First-principles data

Compound, Case, Functional, Remark, Quadrupole coupling C_Q of ⁷¹Ga [MHz]
a-Ga-Zn-O (cation ratio Ga:Zn = 1:1), "Ga atom (bonded to 4 O; 3.84 Å from the defect) at an O vacancy (charge +2; the missing O was bonded to 1 Ga and 3 Zn; nearest metals Ga at 2.1 Å, Zn at 2.2 Å, Zn at 2.3 Å, Zn at 2.4 Å and Zn at 3.7 Å)", LAK on r²SCAN geometries, such values missed their lab check; a learned potential made the glass, 20.4